{"formula": "CoSi2 on Si(111), with segregated Bi", "xc": "r²SCAN", "interface energy [J m⁻²]": 1.10}
{"formula": "VZn3 on H-terminated diamond(110)", "xc": "r²SCAN", "interface energy [J m⁻²]": 0.64}
{"formula": "film of MoNi₄ on Si (111)", "xc": "r²SCAN", "interface energy [J m⁻²]": -0.92}
{"formula": "CoAl on AlP(110)", "xc": "r²SCAN", "interface energy [J m⁻²]": 1.49}
{"formula": "Ti5Ge3 on ZnTe(001)", "xc": "r²SCAN", "interface energy [J m⁻²]": 0.84}
{"formula": "Y on Si(110)", "xc": "r²SCAN", "interface energy [J m⁻²]": -2.94}
{"formula": "film of Mg₂Au on 6H-SiC (0001)", "xc": "r²SCAN", "interface energy [J m⁻²]": 1.62}
{"formula": "film of Y₂Au on 3C-SiC (100)", "xc": "r²SCAN", "interface energy [J m⁻²]": 1.40}
{"formula": "TaPt2 on BeTe(001)", "xc": "r²SCAN", "interface energy [J m⁻²]": 1.21}
{"formula": "Pd3Sn on N-terminated diamond(001)", "xc": "r²SCAN", "interface energy [J m⁻²]": 4.35}
{"formula": "film of NbGe₂ on InGaAs₂ (001)", "xc": "r²SCAN", "interface energy [J m⁻²]": 1.11}
{"formula": "film of ReB₂ on Si (110)", "xc": "r²SCAN", "interface energy [J m⁻²]": 2.08}